DFT results

Within DFT-PBEsol, a (100) slab of V5Ga3 (I-4m2) (7.3-Å-thick slab) is found to have a workfunction of 4.5 eV.